First-principles data

Within r²SCAN+D3(BJ), the Cl$_\text{S}$ defect (next to 2 Pd and 1 Pt) in monoclinic PtPdTe$_{2}$S$_{2}$ [Pm] (substituted fraction x = 1/8) (remark: doubtful: the cell's symmetry or starting geometry may have kept it from a lower structure) is found to have a substitution energy of -0.15 eV.
The N$_\text{O}$ defect in cubic Ag$_{2}$O (substituted fraction x = 1/8) was studied in vdW-DF-cx (remark: doubtful), where its substitution energy equals 2.65 eV.
Si substituting for Al (next to 6 Al and 6 Ta) in Ta2HfAlC2 [P-6m2] (1 in 6) was studied in PET-MAD-S 1.6 (machine-learned potential), where its substitution energy equals 0.11 eV.
Within PET-OMat-S (machine-learned potential), the Sb$_\text{Te}$ defect (site 2 of 3) in triclinic Pb$_{6}$SeTe$_{5}$ [P$\bar{1}$] (substituted fraction x = 1/10) is found to have a substitution energy of 1.28 eV.
The As$_\text{Si}$ defect in orthorhombic TiSi [Cmmm] (+0.8% biaxial strain in the (010) plane, 1/16 doping) was studied in optB88-vdW (remark: doubtful: it includes the strain energy of another functional's geometry), where its substitution energy equals -0.12 eV.
Within MACE-MPA-0 (machine-learned potential), Ta substituting for W (site 3 of 4) in W7Mo [C2/m] (1 in 21) is found to have a substitution energy of -0.57 eV.
Sn substituting for In (next to 4 As) in In2AlAs2Sb [Imm2] (1 in 10) was studied in PBE+D3(BJ) (remark: doubtful: it includes the strain energy of another functional's geometry), where its substitution energy equals 0.52 eV.
Within rev-vdW-DF2, the Nb$_\text{W}$ defect in trigonal WMoS$_{2}$Te$_{2}$ [P3m1] (substituted fraction x = 1/4) is found to have a substitution energy of -1.23 eV.
The Ru$_\text{Ir}$ defect (site 2 of 2) in tetragonal PaIr$_{3}$ [P4/mmm] (+2.4% biaxial strain in the (001) plane, 1/24 doping) was studied in r2SCAN, where its substitution energy equals 0.54 eV.
Within r2SCAN, Al substituting for Zn (next to 5 Pt and 1 Zn) in Pt3Zn3Ge2 [Pm] (1 in 12) (remark: doubtful: it includes the strain energy of another functional's geometry) is found to have a substitution energy of -0.87 eV.
Within PBEsol, the Fe$_\text{Zn}$ defect (site 2 of 3) in trigonal MgZn$_{3}$O$_{4}$ [P3m1] (substituted fraction x = 1/12) is found to have a substitution energy of 1.46 eV.
P substituting for S (site 1 of 2) in In2SeS [R3m] (1 in 8) was studied in rVV10, where its substitution energy equals 1.73 eV.